Crystal & System & Method & Remark & Result \\
\hline
Ge dangling bond back-bonded to two Ge and one O near the Al2O3/Ge(001) interface & 0.9 Å into the Ge from interface 1, the upper (001) face of Ge against Al2O3, total charge +1, reaction: Ge-H + H on an anion → bare Ge + H2 & HISS & one path at one site in one model; the bonds that change differ from those named; not checked against measurements & initial-state energy EIS referenced to an isolated neutral DB, H2(g) and a hole at the germanium valence band edge -1.54 eV; ETS − [E(DB⁰) + E(H2, gas) + E(h⁺ at Ge VBM)] 0.55 eV \\
Ge dangling bond with three Ge back-bonds in the near-interface region of Ge(001) covered by GeO2 & 0.9 Å into the Ge from interface 1, total charge +1, reaction: Ge-H + H in a bond of the channel → bare Ge + H2 & r²SCAN & one path at one site in one model; an end point may not be fully relaxed; the reactants have a lower arrangement; a lower spin state wasn't relaxed; not checked against measurements & initial-state energy EIS referenced to an isolated neutral DB, H2(g) and a hole at the germanium valence band edge 0.46 eV \\